tetragonal WTiO5 (P4/nmm)
functional: HSE06
magnetic moment: 0.0 Bohr magnetons per atom

orthorhombic Zn3Si2As6H4 (I212121)
functional: r²SCANh
magnetic moment: 0.0 Bohr magnetons per atom

orthorhombic AlNaGe3 (Pnma)
functional: HSE06+D3
magnetic moment: 0.0 Bohr magnetons per atom

BaB2Se6 (Cmce)
functional: r²SCAN+rVV10
magnetic moment: 0.0 Bohr magnetons per atom

monoclinic BiSbOSe2 (C2/m)
functional: HSE06+D3
magnetic moment: 0.0 Bohr magnetons per atom

thallium monofluoride-II
functional: rev-vdW-DF2
magnetic moment: 0.0 Bohr magnetons per atom

tetragonal Cu2AgPSe4 (I-4)
functional: r2SCAN
magnetic moment: 0.0 Bohr magnetons per atom

monoclinic HfBaSe3 (P21/c)
functional: r2SCAN
magnetic moment: 0.0 Bohr magnetons per atom

cubic Y6Al2CH (Fm-3m)
functional: r2SCAN
magnetic moment: 0.0 Bohr magnetons per atom

Heusler LaAu2In (Fm-3m)
functional: r2SCAN
magnetic moment: 0.0 Bohr magnetons per atom

Bi2Si2O7 (P-1)
functional: r2SCAN
magnetic moment: 0.0 Bohr magnetons per atom

RuOs2Al2Ge3 (P-4n2)
functional: r2SCAN
magnetic moment: 0.0 Bohr magnetons per atom